r²SCAN+rVV10 predicts that CoC (cobalt monocarbide) in P3m1, no. 156 (remark: the magnetic order is undecided) has a net magnetization of 0.9 μ_B/atom.